DFT results

cesium thallium bismuth bromide (CsTl2BiBr6) (space group R3) / r²SCAN+rVV10 / calculated minimum vertical gap between the valence and conduction bands 3.45 eV / calculated band gap including spin-orbit coupling 2.34 eV